## Mn2Co3Sn intermetallic (space group P-3m1, #164), on the lattice of Mn2Co3Ge
DFT (PBEsol) results
electronic DOS in a window of about ±0.2 eV centered on the Fermi energy: 0.294 states/eV per atom
degree of spin polarisation around EF: 98.87 %
maximum spin magnetic moment on a single atom: 2.859 μ_B

## PbCoF4 (space group C2/m)
DFT (r2SCAN) results
B0: 47 GPa